DFT results

Compound, Symmetry, Theory, Calculated VBM–CBM gap [eV]
Tl4Ru2OCl10, No. 139, DFT-HSE06, 1.47
Ba20Al5Ru7O44, Pm, DFT-HSE06, 0.00
CaSc3Se4, No. 65, DFT-r2SCAN, 0.00
Sr3V2H2O5, No. 71, GW (G₀W₀@r²SCAN), 1.75
SrSb2F12, C2, DFT-HSE06, 7.31
LuAlO3, No. 74, DFT-HSE06, 6.29
CsHgVCl6, No. 5, DFT-HSE06, 2.97
MgV2O6, No. 38, DFT-HSE06, 3.66
Ti2NiIr2AuAl2, No. 115, DFT-r2SCAN, 0.00
FeVSe2, No. 14, DFT-HSE06, 1.00
Sr2CaMgSe4, No. 10, DFT-HSE06, 3.04
ScFeCoP2, No. 119, DFT-r2SCAN, 0.00
Ni3O2(BO3), No. 10, DFT-HSE06, 0.00
La8Ru3Ir, Cm, DFT-r2SCAN, 0.00
Cs4B9Se9, No. 2, DFT-HSE06, 3.32
K2PuPd3H12, No. 166, DFT-HSE06, 0.00
BaGeMoO6, P312, DFT-HSE06, 3.05
Rb3Ag2NiCl8, No. 164, DFT-HSE06, 0.00
MnPO3F·2H2O, No. 2, DFT-HSE06, 5.38
Ca4RhAu3, No. 166, DFT-r2SCAN, 0.00
SrZnAsI, R-3m, DFT-HSE06, 1.22
NaLi2PS4, No. 121, DFT-HSE06, 3.58
Sr3Pd4As4, No. 71, DFT-r2SCAN, 0.00
AgScCr2O8·2H2O, No. 2, DFT-HSE06, 2.84